First-principles data

Calculations on the recoil ejection of H2O from the surface of α-cristobalite SiO2 (101) face, 4.9 single silanols per square nanometre, after adding 0.6 HCl units per square nanometre (kick to the intact H2O along the outward normal, no covalent anchoring, O sitting 0.34 Å lower than the highest atom, cell area 1.63 nm², 0 K) with r2SCAN molecular dynamics (remark: not checked against measurements) yield a kinetic energy left in the outward centre-of-mass motion of H2O once free of the surface, estimated for a recoil of 0.7686 eV of 0.08 eV and a kinetic energy left in the outward centre-of-mass motion of H2O once free of the surface, estimated for a recoil of 1.281 eV of 0.59 eV.